r2SCAN+rVV10 run on F₄MgSr (#36) finished: bulk modulus = 76 GPa
r2SCAN+D4 run on Si3(NH3)Cl11N (P1) finished: calculated least direct gap = 3.79 eV